According to DFT (PBEsol), cubic Fe2Pt in No. 227 (spins parallel) (remark: doubtful) has a spin polarisation near the Fermi level of 5.59 %. According to OFR2, cubic Cu7Nb in No. 225 (+1.6% biaxial strain in the (001) plane) has a spin polarisation near the Fermi level of 33.65 %. At the r2SCAN+rVV10 level, trigonal Ta2Te8VW in No. 156 (-0.8% biaxial strain in the (0001) plane) shows a spin polarisation near the Fermi level of 7.04 %, a highest spin magnetic moment among all atomic sites of 1.248 μ_B and a mean in-plane stress (negative in compression) of -1.170 GPa. At the DFT (PBEsol) level, cubic CrCuPt6 in No. 225 (at 2 GPa) shows a spin polarisation near the Fermi level of 20.59 % and a highest spin magnetic moment among all atomic sites of 2.356 μ_B.